According to PBE0-D3(BJ)/SMD//B3LYP-D4, the aqueous cleavage of the Si-Si bond of SiH(OH)-Si on an edge of a ten-atom cage cut from silicon and capped with H, as on a (100) face (a cluster model of silicon) by F⁻ (3 further explicit waters, etchant at 1 mol/L, associative path) (remark: this method missed its lab check; no saddle was found, so a constrained structure stands in for it) has a Gibbs energy change from the separated reactants to transition state 2 (Si–Si bond scission) at 25 °C of 46.7 kJ mol⁻¹. At the LC-ωPBE-D3(BJ)/SMD//B3LYP-D4 level, the aqueous cleavage of the B-O bond of B(OH)2-OB(OH)2 (a cluster model of B2O3) by water (3 further explicit waters, in pure water, associative path) (remark: this method missed its lab check; in ωB97M-V/SMD it lies below a neighboring minimum, so is no barrier from that side) shows a free energy of the hydrogen-transfer transition state TS2 with respect to the isolated reactants at 25 °C of 34.0 kJ mol⁻¹ and a ΔG(TS3, H transfer) vs. separated reactants at 25 °C of 42.5 kJ mol⁻¹. According to ωB97M-V/C-PCM//B3LYP-D4, Si-O cleavage by aqueous HF/CH3COOH in a Si(OSiH₃)₂F-OSiH₃ cluster representing SiO₂ (3 further explicit waters, etchant at 1 mol/L, its parts already together, associative path) (remark: this method missed its lab check; in ωB97M-V/SMD it lies below a neighboring minimum, so is no barrier from that side) has a free energy of the hydrogen-transfer transition state TS2 with respect to the isolated reactants at 25 °C of 51.4 kJ mol⁻¹ and a Gibbs free energy of TS3 (Si-O bond cleavage) relative to the separated reactants at 25 °C of 50.3 kJ mol⁻¹. At the PBE0-D3(BJ)/SMD//B3LYP-D4 level, the aqueous cleavage of the Si-O bond of Si(OH)2-O in the ring Si(OH)2O(SiH2O)4 (a cluster model of SiO2) by water (3 further explicit waters, in pure water, associative path) (remark: this method missed its lab check; in ωB97M-V/SMD it lies below a neighboring minimum, so is no barrier from that side) shows a G_rel of the 2nd TS (2 H transfers, T = 25 °C, zero at isolated reactants) of 70.3 kJ mol⁻¹, a ΔG(TS3, H transfer) vs. separated reactants at 25 °C of 71.1 kJ mol⁻¹ and a fourth transition-state free energy with respect to infinitely separated reactants (silicon–oxygen bond cleavage, 25 °C) of 72.8 kJ mol⁻¹.